Computed values

With r²SCAN, we obtain for Zn₃CuHf₂ (Fmmm, #69) an electronic density of states at the Fermi level N(EF) of 0.66 per eV per atom.
With r²SCAN, we obtain for CuPt₆Ni (C2/m, #12) an electronic density of states at the Fermi level N(EF) of 1.08 per eV per atom.
Calculations on Au₃Pd₃Mg₂ (Pmmm, #47) with r²SCAN yield an electronic density of states at the Fermi level N(EF) of 0.19 per eV per atom.
With r²SCAN, we obtain for SrMg7Al5 (Imm2) an electronic density of states at the Fermi level N(EF) of 0.37 per eV per atom.
Calculations on Ga₄Pd₂IrBa (R3̄m, #166) with r²SCAN yield an electronic density of states at the Fermi level N(EF) of 0.45 per eV per atom.
Calculations on Al₈CuZr₂ (P4/mmm, #123) with r²SCAN yield an electronic density of states at the Fermi level N(EF) of 0.37 per eV per atom.
With r²SCAN, we obtain for Ga₃AuSr (I4mm, #107) an electronic density of states at the Fermi level N(EF) of 0.33 per eV per atom.
With r²SCAN, we obtain for NiNb₂S₄ (C2/m, #12) an electronic density of states at the Fermi level N(EF) of 0.49 per eV per atom.
Calculations on SnCo₂Y₂ (C2/c, #15) with r²SCAN yield an electronic density of states at the Fermi level N(EF) of 0.45 per eV per atom.
Calculations on NpU₃Cs₃S₈ (R3̄m, #166) with r2SCAN+rVV10 yield an electronic density of states at the Fermi level N(EF) of 0.25 per eV per atom.
Calculations on Hg₄MgSc₂Li (R3̄m, #166) with r²SCAN yield an electronic density of states at the Fermi level N(EF) of 0.36 per eV per atom.
Calculations on AlCo₈Zr₃ (P3m1, #156) with r²SCAN yield an electronic density of states at the Fermi level N(EF) of 0.78 per eV per atom.